Computed values

Sb2AuTe4 (space group P3m1) | HSE06 | density of states N(E) averaged over approximately E_F ± 0.2 eV 0.382 states/eV per atom
CdO (space group Fm-3m), uniaxially strained by -1.5% along [001] | vdW-DF3-opt2 | density of states N(E) averaged over approximately E_F ± 0.2 eV 0.213 states/eV per atom | Fermi velocity averaged over the Fermi surface 2.251 10⁵ m/s | E_strain 1.326 meV atom⁻¹ | applied uniaxial stress (σ > 0 for tension) -2.128 GPa
Ta4SnC2Te (space group P-6m2) | MS2 | density of states N(E) averaged over approximately E_F ± 0.2 eV 0.434 states/eV per atom
Ba2CaRuSe6 (space group I4/m), (001) plane strained biaxially by -2.4% | SOGGA | density of states N(E) averaged over approximately E_F ± 0.2 eV 0.572 states/eV per atom | maximum atom-resolved spin moment 0.000 Bohr magnetons
Y2NiAl4Ge2 (space group I4/mmm), (110) plane strained biaxially by -1.2% | r²SCAN (remark: doubtful) | density of states N(E) averaged over approximately E_F ± 0.2 eV 0.331 states/eV per atom
Cr7Ge (space group Pm-3), -1% biaxial strain in the (111) plane | mBEEF | density of states N(E) averaged over approximately E_F ± 0.2 eV 0.766 states/eV per atom
AuGe4 (space group Ccce) | r²SCAN (remark: doubtful: the k-mesh, or the interpolation on it, may be too coarse) | density of states N(E) averaged over approximately E_F ± 0.2 eV 0.399 states/eV per atom
LaPtPb2Si (space group I4mm), uniaxially strained by +2.4% along [110] | HSE12 | density of states N(E) averaged over approximately E_F ± 0.2 eV 0.240 states/eV per atom
Sr2Cr2O5 (space group Pmmm), on the lattice of Sr2Ti2O5 | r²SCAN | density of states N(E) averaged over approximately E_F ± 0.2 eV 0.572 states/eV per atom | spin polarization near the Fermi level 100 % | maximum atom-resolved spin moment 2.515 Bohr magnetons
CaNiSi2 (space group P63/mmc), +1% uniaxial strain along [0001] | GGA-PBEsol | density of states N(E) averaged over approximately E_F ± 0.2 eV 0.320 states/eV per atom | E_strain 0.510 meV atom⁻¹ | applied uniaxial stress (σ > 0 for tension) 0.967 GPa
CuMnS2 (space group P63/mmc) | TASK | density of states N(E) averaged over approximately E_F ± 0.2 eV 0.328 states/eV per atom | spin polarization near the Fermi level 82.97 % | maximum atom-resolved spin moment 3.778 Bohr magnetons
HfZrVN2 (space group Cm), keeping the HfZrTiN2 lattice | r²SCAN | density of states N(E) averaged over approximately E_F ± 0.2 eV 0.399 states/eV per atom
Ti3Co3Cu4 (space group P3m1) | optPBE-vdW | density of states N(E) averaged over approximately E_F ± 0.2 eV 0.947 states/eV per atom | spin polarization near the Fermi level -29.49 % | maximum atom-resolved spin moment 1.600 Bohr magnetons
Ru2Te (space group P63/mmc) | r²SCAN | density of states N(E) averaged over approximately E_F ± 0.2 eV 0.943 states/eV per atom | shear modulus (VRH average) 50.74 GPa | Young's modulus (Voigt–Reuss–Hill average) 139.4 GPa | elastic stiffness c11 263.1 GPa | elastic stiffness c12 186.9 GPa | elastic stiffness c13 134.3 GPa
La2Hg6SiGe (space group Amm2) | r2SCAN+SOC | density of states N(E) averaged over approximately E_F ± 0.2 eV 0.298 states/eV per atom
Au2Zn3Ga3 (space group R32) | SG4 | density of states N(E) averaged over approximately E_F ± 0.2 eV 0.186 states/eV per atom
TiPt2Al (space group P4/mmm), (001) plane strained biaxially by -1% | rev-vdW-DF2 | density of states N(E) averaged over approximately E_F ± 0.2 eV 0.660 states/eV per atom | Fermi velocity averaged over the Fermi surface 3.738 10⁵ m/s | E_strain 1.776 meV atom⁻¹ | mean in-plane stress σ_∥ (positive = tensile) -1.717 GPa
RhPd8 (space group I4/mmm), (001) plane strained biaxially by +0.75% | GGA-PBEsol | density of states N(E) averaged over approximately E_F ± 0.2 eV 2.162 states/eV per atom | E_strain 0.793 meV atom⁻¹ | mean in-plane stress σ_∥ (positive = tensile) 1.289 GPa
WSnS2Se2 (space group R3m), at 4.5 GPa | r2SCAN+rVV10 | density of states N(E) averaged over approximately E_F ± 0.2 eV 0.133 states/eV per atom
Mo4CuPt2Ni (space group Amm2) | LDA | density of states N(E) averaged over approximately E_F ± 0.2 eV 1.006 states/eV per atom
IrCuZnGa (space group I-4m2), (001) plane strained biaxially by +1.2% | LDA | density of states N(E) averaged over approximately E_F ± 0.2 eV 0.334 states/eV per atom | Fermi velocity averaged over the Fermi surface 7.045 10⁵ m/s
TaVMo (space group Imma) | r²SCAN | density of states N(E) averaged over approximately E_F ± 0.2 eV 0.447 states/eV per atom
Zr2WMo (space group P4mm) | WC | density of states N(E) averaged over approximately E_F ± 0.2 eV 1.007 states/eV per atom | Fermi velocity averaged over the Fermi surface 3.773 10⁵ m/s
FeCo3 (space group P-6m2) | PBEsol+SOC | density of states N(E) averaged over approximately E_F ± 0.2 eV 1.114 states/eV per atom | maximum atom-resolved spin moment 2.173 Bohr magnetons | magnitude of the largest atomic orbital magnetic moment 0.076 Bohr magnetons
Ti4CN3 (space group Cmmm), uniaxially strained by +1.6% along [010] | GGA-PBEsol | density of states N(E) averaged over approximately E_F ± 0.2 eV 0.365 states/eV per atom | E_strain 3.829 meV atom⁻¹ | applied uniaxial stress (σ > 0 for tension) 8.303 GPa
ZrAl3-type Pd3In (space group I4/mmm), +1.5% uniaxial strain along [001], other dimensions held | WC (remark: doubtful: the average over energy may be far from the value at the Fermi level itself, and can even change the other way) | density of states N(E) averaged over approximately E_F ± 0.2 eV 0.443 states/eV per atom
YPd2P2 (space group P4/nmm) | r²SCAN | density of states N(E) averaged over approximately E_F ± 0.2 eV 0.260 states/eV per atom
Ru2NiSi2 (space group I4mm) | GGA-PBEsol (remark: doubtful: the average over energy may be far from the value at the Fermi level itself, and can even change the other way) | density of states N(E) averaged over approximately E_F ± 0.2 eV 0.799 states/eV per atom
HfAlS2 (space group R-3m), keeping the HfInS2 lattice | r²SCAN | density of states N(E) averaged over approximately E_F ± 0.2 eV 0.401 states/eV per atom | Fermi velocity averaged over the Fermi surface 5.967 10⁵ m/s | elastic stiffness c11 91.43 GPa | elastic stiffness c12 24.42 GPa | elastic stiffness c13 -11.21 GPa | elastic stiffness c33 11.39 GPa
Mn2Zr2CSn2 (space group I4/mmm), keeping the Mn2Zr2CGe2 lattice | GGA-PBEsol | density of states N(E) averaged over approximately E_F ± 0.2 eV 0.646 states/eV per atom | spin polarization near the Fermi level -18.55 % | maximum atom-resolved spin moment 0.951 Bohr magnetons | E_MAE (easy axis > 0) 0.029 meV atom⁻¹ | magnetocrystalline anisotropy energy density (positive for an easy axis) 0.324 MJ/m³ | orbital contribution to the magnetic moment of the most magnetic element 0.017 Bohr magnetons
TaSi3C2Ge2 (space group P-4m2) | mTASK | density of states N(E) averaged over approximately E_F ± 0.2 eV 0.298 states/eV per atom
Nb2Fe3Mo (space group R-3m) | r²SCAN | density of states N(E) averaged over approximately E_F ± 0.2 eV 1.254 states/eV per atom